tetragonal Ce2CrIrP2O2 (#115) / r²SCAN / plasma frequency 1.86 eV / rms Fermi velocity 1.75 ×10⁵ m/s / resistivity times mean free path 32.2 ×10⁻¹⁶ Ω m² / lowest plasma frequency 1.00 eV / highest plasma frequency 2.17 eV / resistivity times mean free path along best axis 25.9 ×10⁻¹⁶ Ω m²
Pd6Au5Al (Immm) / r²SCAN / resistivity times mean free path along worst axis 14.5 ×10⁻¹⁶ Ω m²